Simulation summary

Crystal & Symmetry & Theory & Remark & E$_{form}$ [eV atom⁻¹] & experimental value \\
\hline
Sr2AlNbO6 & P4/mmm & SevenNet-0 (machine-learned potential) & - & -2.9 & - \\
WTiSi$_2$ & Pm & PET-MAD-S 1.6 (machine-learned potential) & doubtful: it relaxed to a cell whose proportions differ from the given one's by over 8% & -0.4 & - \\
Pb2SnTiO6 & Pmm2 & r²SCAN & - & -2.1 & - \\
Sc3In2N5 & R-3m & WC & doubtful: it includes the strain energy of another functional's geometry & -1.2 & - \\
HfGeN2 & P4/mmm & PET-MAD-S 1.6 (machine-learned potential) & - & -0.6 & - \\
Au3Ag3Sn2 & Pmm2 & GGA-PBEsol & doubtful: it includes the strain energy of another functional's geometry & 0.0 & - \\
TaHfC2 & P63mc & GGA-PBE & - & -0.3 & - \\
Pt4IrAl3 & P3m1 & GGA-PBE & doubtful: it includes the strain energy of another functional's geometry & -0.6 & - \\
YPb2 & P6/mmm & revTPSS & doubtful: it includes the strain energy of another functional's geometry & -0.2 & YPb2 (phase not stated): formation enthalpy = -111.7 kJ/mol (direct isoperibol calorimetry) \\
Ca$_2$AlTaO$_6$ & I4/m & GGA-PBEsol & - & -3.2 & - \\
HfZr$_5$C$_3$N$_3$ & Cm & PET-OMAD-S (machine-learned potential) & - & -1.5 & - \\
gold dioxide (AuO$_2$) & I4$_1$/amd & GGA-PBEsol & - & 0.2 & - \\